Computed values

crystal; case; theory; remark; smallest cross-interface Cu-B distance [angstrom]; smallest cross-interface Cu-N distance [angstrom]
coherent interface of Cu(111) with two sheets of h-BN; near-coincidence 1:1 cell, rotated through 0°, BN layer under 0.7% and 0.7% in-plane strain; r2SCAN+rVV10; an idealized interface; 3.44; 3.13